Simulation summary

crystal & symmetry & case & functional & computed minimum direct energy gap [eV] \\
\hline
NaInTe2 & I4/mcm & on the r2SCAN+rVV10 structure & CAM-B3LYP & 3.96 \\